Computed values

Task: estimate the r2SCAN with semicore states result for an O atom (bonded to 1 In, 1 Ga and 1 Zn at 1.80 to 2.11 Å) in low-density a-InGaZnO4 (ρ = 4.75 g/cm³) (pristine, quenched model 8) (remark: such values missed their lab check; a learned potential made the glass).
Answer: ¹⁷O quadrupolar coupling constant C_Q 4.03 MHz